Computed values

compound  symmetry  system  functional  remark  result
gas-phase reaction SbH2(OiPr) → SbH3 + Me2CO  -  -  PBE0-D3(BJ)  not checked against measurements  reaction enthalpy at 298 K 48.9 kJ/mol; reaction entropy at 298 K and 1 bar 158 J/(mol K)
an O vacancy near the interface of amorphous HfO2 on monolayer WS2  -  3.2 Å into the amorphous HfO2 from interface 1, total charge +1, reaction: H in the O vacancy → the vacancy + H on a nearby anion  r2SCAN+rVV10  one path at one site in one model; not checked against measurements  forward barrier 2.46 eV
Y-doped wurtzite AlN with Y on 16.7% of cation sites  -  (0001) layer biaxially strained by -1%, one Al₄₀Y₈N₄₈ quasirandom cell, no configurational averaging  DFT (LDA)  not checked against measurements  longitudinal sound speed along c at open circuit 9.22 km/s
gas-phase dissociation MoMeF4 → MoF4 + CH3  -  -  r2SCAN-D4//ωB97X-D3(BJ)  not checked against measurements  bond dissociation energy at 0 K 1.94 eV
formation of SiH₃* and an adsorbed hydrogen atom from SiH₄* on silicon-terminated C49-type TiSi₂(021) (Miller indices for a < c < b)  -  -  harmonic transition-state theory on optB88-vdW//rev-vdW-DF2  the same calculation in rev-vdW-DF2 missed its lab check on barriers  log10 of the forward rate constant in s⁻¹ (200 °C) 11.3; log10 of the forward rate constant in s⁻¹ (300 °C) 11.5; log10 of the forward rate constant in s⁻¹ (400 °C) 11.6; log10 of the backward rate constant in s⁻¹ (300 °C, per site at unit coverages) 2.8; log10 of the reaction probability per collision from the gas (300 °C) -1.9
rutile MgF2  P42/mnm  As on F's site  DFT-r2SCAN  a lower state may be missing; the spin is unsure  unpaired electrons (charge +4) 0.0
CaF₂  Fm3̄m, #225  (111) face, fluorite-type structure, 15.7 Å slab, relaxed in the 1×1 cell, cut between atomic planes 1.57 Å apart, with F outermost on both sides, for the outermost F atom  DFT-r2SCAN  -  outward displacement from the bulk site 0.00 Å; lateral displacement from the bulk site 0.00 Å; Bader charge -0.86 e; shortest F-Ca distance 2.358 Å
amorphous-phase Ga₂O₃  -  Ga atom (bonded to 5 O; 3.24 Å from the defect) at interstitial H (charge -1; as a hydroxyl; nearest metals Ga at 2.4 Å, Ga at 2.4 Å, Ga at 2.5 Å, Ga at 2.8 Å and Ga at 3.2 Å)  HSE06 on r2SCAN geometries  such values missed their lab check; a learned potential made the glass; metals trap two of the electrons, and in HSE06 such forms are almost never as stable as charge +1; includes a lasting rearrangement of the glass  quadrupole coupling C_Q of ⁷¹Ga 19.3 MHz
gaseous TeHMe  -  -  PBE0-D3(BJ)  -  Te-H distance (centre to ligand) 1.658 Å; Te-C distance (centre to ligand) 2.141 Å; intrinsic atomic orbital charge on the central Te 0.14 e; Bader charge on the central Te 0.42 e
the gas-phase dissociation Co(PF3)3 → Co(PF3)2 + PF3  -  -  B2GP-PLYP-D3(BJ)//ωB97X-D3(BJ)  not checked against measurements; the double hybrid and the other functionals disagree; spin-contaminated; an electronic state is unsure  bond dissociation energy at 0 K 2.83 eV
bare TiN(100)  -  reaction RuCp2 → C10H9Ru* + H* (by C-H scission, with the H going to the surface's N; RuCp2 = bis(cyclopentadienyl)ruthenium) at a full inhibitor layer of butylphosphonic acid (bound by BuPO3H2 → PC4H10O3* + ½ H2; 5.6 per nm²), less one molecule per cell,, 1.78 nm² cell, gas at 10 Pa  transition-state theory on rev-vdW-DF2//r2SCAN+rVV10  not checked against measurements; a structure isn't fully relaxed; from a constrained structure, not a true saddle; with estimated vibrations  log10 of the rate constant of the reaction from the adsorbed state in s⁻¹ (250 °C) -36.4
ClF3 adsorbed on AlN(0001), with NH2 on three in four of the top Al atoms and NH3 on the rest  -  coverage 1.00 per nm², intact  r2SCAN+rVV10  the slab has an unscreened polarization field; at best metastable, as a reacted form is lower in r2SCAN+rVV10  deformation energy of the surface 0.39 eV; deformation energy of the adsorbate 0.25 eV; interaction energy of the deformed adsorbate and surface -1.62 eV; nonlocal dispersion term of the adsorption energy -0.21 eV; zero-point energy change on adsorption 0.01 eV; highest harmonic wavenumber of the adsorbate 582 cm-1